Computed values

FeTi<sub>2</sub>ScO<sub>6</sub> [R3, rhombohedral]; r²SCAN; volume 10.7 Å³ per atom
WMo3S2Se6 [P3m1]; HSE06+D3(BJ); onset of strong absorption (10 per μm) 2.124 eV; reflectance at 589 nm 39.88 %; refractive index at 589 nm 4.380; extinction coefficient at 589 nm 0.445; refractive index at 193 nm 1.843; extinction coefficient at 193 nm 2.608
YAuTe2 [P-3m1]; HSE; theoretical band gap 0.41 eV
Ag4HF3 [Pm-3m]; GGA-PBEsol; energy of formation -0.51 eV per atom